[PBEsol] Cr5Te6Se2 (C2/m, No. 12): formation energy from the elements = -0.22 eV atom⁻¹
[LDA] RbScTe2 (R-3m): formation energy from the elements = -1.34 eV atom⁻¹
[RPA@r2SCAN] Ti5Sn (Cmmm): formation energy from the elements = -0.22 eV atom⁻¹
[PBEsol] FeNiMn2O6 (R3) (remark: not the ground state; doubtful: the cell isn't fully relaxed): formation energy from the elements = -1.41 eV atom⁻¹
[SOGGA] CGe11Si2 (R3m) (remark: doubtful: it includes the strain energy of another functional's geometry): formation energy from the elements = 0.20 eV atom⁻¹
[vdW-DF3-opt1] TaPd (P4/nmm): formation energy from the elements = -0.37 eV atom⁻¹
[LDA] AgNCO (Cmcm, No. 63): formation energy from the elements = 0.28 eV atom⁻¹
[r²SCAN] CrRh (Pmma): formation energy from the elements = 0.09 eV atom⁻¹
[PET-OMat-S (machine-learned potential)] Sc6Ru3Au2 (Immm): formation energy from the elements = -0.57 eV atom⁻¹
[HSE06] Mg6Ag2Ga (P-3m1, No. 164) (remark: doubtful: it includes the strain energy of another functional's geometry): formation energy from the elements = -0.11 eV atom⁻¹
[PBEsol] FeCo3B2 (Fmm2, No. 42): formation energy from the elements = -0.32 eV atom⁻¹
[HSE06] V4Mo3Ru2 (P-3m1, No. 164) (remark: doubtful: it includes the strain energy of another functional's geometry): formation energy from the elements = -0.31 eV atom⁻¹
[PBEsol] PdAuAl2 (P4/mmm, No. 123): formation energy from the elements = -0.61 eV atom⁻¹
[PBEsol] silver bismuth sulfide (R3m, No. 160): formation energy from the elements = -0.12 eV atom⁻¹ [experiment: AgBiS2 (phase not stated): formation enthalpy = -118.6 kJ/mol (298 K, EMF)]
[r²SCAN] Mg2CdS2Te (P3m1, No. 156): formation energy from the elements = -1.10 eV atom⁻¹
[HSE06] TiPtIn (P63/mmc, No. 194) (remark: doubtful: it includes the strain energy of another functional's geometry): formation energy from the elements = -0.69 eV atom⁻¹